Calculated properties

Crystal & Case & Theory & Remark & log10 k for the minimum-barrier hop of H2 to a new site (k in s⁻¹), q = 0, at 100 °C & log10 k for the minimum-barrier hop of H2 to a new site (k in s⁻¹), q = 0, at 250 °C & log10 k for the minimum-barrier hop of H2 to a new site (k in s⁻¹), q = 0, at 400 °C \\
\hline
molecule of H2 occupying an interstice of an amorphous InGaZnO4 network quenched at 3 kelvin per picosecond & mean over sites beside voids & r2SCAN + transition-state theory & a learned potential made the glass; not checked against measurements & -0.3 & 3.3 & 5.3 \\